DFT results

crystal & symmetry & case & method & result \\
\hline
rock-salt YS & Fm-3m & on the lattice of ErS & DFT-PBE & density of states within about 0.2 eV of the Fermi energy 0.473 states/eV per atom; Fermi-surface average of v_F 8.428 10⁵ m/s \\
MoReSe4 & P-6m2 & at 4.5 GPa & MS2 & density of states within about 0.2 eV of the Fermi energy 0.486 states/eV per atom \\